{"formula": "GaN4SbZn2", "sg": "I-4", "xc": "GGA-PBEsol", "average volume per atom [Å³/atom]": 12}
{"formula": "Li2BiSb (lithium bismuth antimonide)", "sg": "P4/mmm", "xc": "r²SCAN", "density [g/cm³]": 6.28, "formation energy ΔEcp relative to the most competing phases [meV/atom]": 71, "cohesive energy (E_coh) [eV per atom]": 2.42, "electronic density of states at the Fermi level N(EF) [per eV per atom]": 0.32}
{"formula": "Cs2PdI4", "sg": "Immm", "xc": "HSE", "theoretical band gap [eV]": 2.1}
{"formula": "KCd4P3", "sg": "P4/mmm", "xc": "HSE", "theoretical band gap [eV]": 0.9}
{"formula": "TbTa4C5 (terbium tantalum carbide)", "sg": "R-3m", "xc": "r²SCAN", "remark": "4f moments left out", "net spin moment [μB per atom]": 0.0}
{"formula": "potassium stannate", "sg": "Pnma", "xc": "r²SCAN, of the electrons alone, at long wavelengths", "index of refraction (n)": 1.714, "n_max − n_min": 0.123}
{"formula": "lanthanum oxytelluride", "sg": "I4/mmm", "xc": "r²SCAN+rVV10, averaged at 300 K", "⟨mh*⟩ [m_0]": 0.57}
{"formula": "SrCdSbP", "sg": "P4/nmm", "xc": "r²SCAN+rVV10, from the optical spectrum", "plasma frequency ωp of the free electrons [eV]": 4.48}
{"formula": "Ba2Cu2Ga", "sg": "P-3m1", "xc": "linear response in PBEsol", "λep": 0.70}
{"formula": "Bi2S2BrCl", "sg": "P3m1", "xc": "r²SCAN+D4", "average volume per atom [Å³/atom]": 29}
{"formula": "MgRuSb (magnesium ruthenium antimonide)", "sg": "F-43m", "xc": "r²SCAN", "ΔHf [eV per atom]": -0.2}
{"formula": "AlWO4 (aluminum tungsten oxide)", "sg": "C2/m", "case": "gap: HSE06, wavelength: 589, thickness: 500", "xc": "r²SCAN with independent particles and HSE06's gap, where absorption reaches 1 per μm", "remark": "by direct transitions alone, 0.09 eV above the indirect gap", "photon energy at which the absorption coefficient reaches 1 μm⁻¹ [eV]": 2.43}
{"formula": "TiRuRhIn intermetallic", "sg": "P4/mmm", "xc": "r²SCAN", "density [g/cm³]": 9.87, "formation energy ΔEcp relative to the most competing phases [meV/atom]": 20, "cohesive energy (E_coh) [eV per atom]": 5.36, "electronic density of states at the Fermi level N(EF) [per eV per atom]": 0.19}
{"formula": "filled skutterudite As12BaOs4", "xc": "r²SCAN", "ΔHf [eV per atom]": -0.4}
{"formula": "LiAl7 intermetallic", "sg": "Fm-3m", "xc": "r²SCAN", "average volume per atom [Å³/atom]": 16}
{"formula": "Sc2Pt2Sn intermetallic", "sg": "P4/mbm", "xc": "r²SCAN+rVV10", "net spin moment [μB per atom]": 0.0}